DFT results

Cd5Mg2S5Se2 (Cm), chlorine-on-sulfur substitution (Cl_S) (site 5 of 5), 20% Cl-doped; r2SCAN; unit cell dimension a: 13.81 Å; b-axis lattice constant: 4.180 Å; cell parameter along the c axis: 12.94 Å; average distance from the impurity site to the 4 nearest atoms: 2.796 Å; per-atom volume change ΔV/V_0: 4.079 %
YScGe2O7 (C2); HSE06; unit cell dimension a: 6.798 Å; b-axis lattice constant: 8.866 Å; cell parameter along the c axis: 4.892 Å
dimagnesium silicide (Mg2Si) (Fm-3m), palladium-on-magnesium substitution (Pd_Mg), substitution level 1/32; r2SCAN; unit cell dimension a: 6.316 Å; average distance from the impurity site to the 4 nearest atoms: 2.693 Å; per-atom volume change ΔV/V_0: -1.064 %
S10Ta2W3 (P1); r2SCAN+D3(BJ); unit cell dimension a: 3.237 Å; b-axis lattice constant: 6.352 Å; cell parameter along the c axis: 14.13 Å
AgAl2Au2Sr, film, in (11-20) orientation,, ~9 Å thick; PBEsol; unit cell dimension a: 7.366 Å; b-axis lattice constant: 7.637 Å; average distance from each atom to its closest neighbor: 2.703 Å; vertical distance between the top and bottom atoms: 6.702 Å
Al3PAs2 (P63mc); r2SCAN; unit cell dimension a: 3.959 Å; cell parameter along the c axis: 19.53 Å
reidite (ZrSiO4) (I41/a), Au substituting for Zr, 25% Au; HSE06; unit cell dimension a: 4.713 Å; cell parameter along the c axis: 10.77 Å; average distance from the impurity site to the 8 nearest atoms: 2.291 Å; per-atom volume change ΔV/V_0: 2.018 %
AlNi6Ti5 (Immm); r2SCAN; unit cell dimension a: 4.066 Å; b-axis lattice constant: 6.388 Å; cell parameter along the c axis: 12.04 Å; ρ: 6.567 g/cm³; average distance from each atom to its closest neighbor: 2.519 Å; shortest interatomic distance d_min: 2.472 Å